Computed values

At the DFT (PBEsol) level, CdHgZn2S4 in R3m shows an effective mass of electrons of 0.10 mₑ.